- tetragonal CsMgSb in P4/nmm, no. 129: r²SCAN calculated band-gap energy 1.19 eV
- Sr2Ca2Ge2S3 in R-3m: r2SCAN+rVV10 net spin moment 0.00 Bohr magnetons per atom
- hexagonal CdAs₂O₆ in P6₃/mcm, no. 193: r2SCAN+rVV10 formation enthalpy -1.47 eV atom⁻¹
- InAlN2 in I-42d: r²SCAN optical dielectric constant calculated with r2SCAN 5.58
- rhombohedral Be₃AlN₃ in R3m, no. 160: HSE06 calculated band-gap energy 5.36 eV
- tetragonal ZnAlCrS₄ in P4₁22, no. 91: r²SCAN volume per atom 17.9 A^3/atom
- hexagonal Sr₄Ag₃As₄ in P6₃/mmc, no. 194, neutral strontium vacancy defect (Vac_Sr), Sr-rich: PBEsol defect formation energy 4.16 eV
- tetragonal BaPd₄Si₄ in I4/m, no. 87: r²SCAN net spin moment 0.00 Bohr magnetons per atom
- triclinic Nb₄O₉(O₂) in P1, no. 1: HSE06 calculated smallest direct band-gap energy Eg,dir 3.98 eV, calculated band-gap energy (incl. SOC) 3.76 eV
- orthorhombic Zr₃FeSb₃ in Cmc2₁, no. 36: r²SCAN formation enthalpy -0.60 eV atom⁻¹
- rhombohedral BaCa₆O(PO₄)₄ in R-3m, no. 166, (12-32) surface plane: r²SCAN (remark: perhaps lowered by a distortion) surface energy 0.95 J/m2
- ScPd2Cd in Fm-3m: r²SCAN ρ_calc 8.92 g/cm^3, cohesive energy 4.07 eV atom⁻¹, density of states at the Fermi energy 0.565 per eV per atom
- RaCa2La9Cu6N12 in Amm2: r²SCAN surface energy of the most stable facet and termination 0.46 J/m2
- orthorhombic Ba₃(CN₂)₂Te in Pnnm, no. 58: HSE06 formation enthalpy -1.03 eV atom⁻¹
- triclinic MoSi₇Se₈S₇F in P1, no. 1: r2SCAN+rVV10 ρ_calc 3.30 g/cm^3, formation energy ΔEcp relative to the most competing phases 132 meV per atom, cohesive energy 4.14 eV atom⁻¹
- orthorhombic IrIn₃ in Pnma, no. 62: r²SCAN net spin moment 0.00 Bohr magnetons per atom
- orthorhombic UNbB₂ in Cmcm, no. 63: r²SCAN net spin moment 0.00 Bohr magnetons per atom
- hexagonal HfRu₃Be₂Al₆ in P6/mmm, no. 191: r²SCAN formation enthalpy -0.51 eV atom⁻¹
- monoclinic Mg₃Mn₄ScTi₄O₁₆ in P2/m, no. 10: r²SCAN maximum on-site magnetic moment 3.96 Bohr magnetons, saturation magnetic polarisation Js 0.00 T, E(lowest non-FM order) − E(FM) -16.4 meV per magnetic atom
- tetragonal Ba₅Nb₁₆O₂₃F₂ in I4/mmm, no. 139: r²SCAN net spin moment 0.00 Bohr magnetons per atom
- hexagonal Na₄Mg₂Sn₆B₉N₉Se₁₆ in P-6m2, no. 187: r2SCAN+rVV10 surface energy weighted by Wulff facet area fractions 0.31 J/m2, percentage of total facet area from the dominant form in the equilibrium morphology 81 %, flatness of the Wulff polyhedron 8.05, degree of elongation of the equilibrium particle shape 1
- hexagonal MgTe in P6₃/mmc, no. 194: r2SCAN+rVV10 ρ_calc 4.85 g/cm^3, formation energy ΔEcp relative to the most competing phases 33 meV per atom, cohesive energy 3.14 eV atom⁻¹ [experimental value: MgTe (phase not stated): cohesive energy 2.86 eV per atom (heats of formation); MgTe (wurtzite, P63mc): density 3.85 g/cm³]
- cubic Cs₂LiGe₃Sb in P2₁3, no. 198: r²SCAN ρ_calc 4.30 g/cm^3, formation energy ΔEcp relative to the most competing phases 26 meV per atom, cohesive energy 2.81 eV atom⁻¹
- hexagonal Ni₃In₂Sn in P-6m2, no. 187: r²SCAN formation enthalpy -0.24 eV atom⁻¹